Calculated properties

Compound	Space group	Case	Theory	Remark	Result
Zr6Si2BC	C2/m	1/1 SL	PET-OMat-S (machine-learned potential)	-	E_f -0.74 eV per atom
NbMo2Al	P4/mmm	-	GGA-PBEsol	-	bulk modulus B_0 208 GPa
ordered Ba0.5Sr0.5Ga3Al	Pmn21	2/2 SL	r²SCAN	-	mass density 5.244 g/cm3; nearest-neighbor distance averaged over all atoms 2.779 Å; length of lattice vector a 4.543 Å; b-axis length 9.136 Å; lattice constant c 10.64 Å; mean interatomic distance between barium and its 16 nearest neighbouring atoms 3.500 Å
LaSc3As2P2	Cmmm	1/1 SL	MACE-MPA-0 (machine-learned potential)	-	atomic volume 21.9 A^3/atom
BaCaAg4Ge4	P4/mmm	1 + 1 superlattice	PET-MAD-S 1.6 (machine-learned potential)	-	Hill shear modulus 31.96 GPa; E_VRH 82.76 GPa; Poisson's ratio ν_H in the Hill approximation 0.295; polycrystalline longitudinal elastic wave velocity v_l 3.990 km s⁻¹; S-wave velocity of the polycrystalline material 2.152 km s⁻¹; θ_D^el 256.7 K
ordered Sr0.5Ca0.5NiSnGe2	Amm2	1/1 SL	SCAN	doubtful: it includes the strain energy of another functional's geometry	E_f -0.46 eV per atom
chalcopyrite CuAlSe2	-	-	r²SCAN+D3(BJ)	-	hole eff. mass (directional harmonic avg.) 0.491 m_e
FePtNiCu	I-4m2	-	MS1	-	E_f -0.22 eV per atom
Zn2HfSnO6	R3	2/2 SL	mBJ	-	hole eff. mass (directional harmonic avg.) 2.901 m_e
Ta4CuGa	I422	-	MACE-MPA-0 (machine-learned potential)	-	E_f -0.10 eV per atom
rutile GeO2	P42/mnm	-	HSE	-	median ħω of optical transitions 13.10 eV
BaHI	P4/nmm	-	LDA	-	average electron effective mass 0.43 m_e